crystal; case; functional; remark; ε(+2/+1) − E_VBM, InP [eV]
P_In near the Al2O3/In-terminated InP(001) interface; depth 0.4 Å into InP from interface 1 (top cation-terminated InP(001)/Al2O3 interface), bonded to 3 O and 2 P; HISS; "one site in one model; one charge is only metastable; includes a wider rearrangement of the stack; the same calculation in HSE06 missed its lab check"; 2.07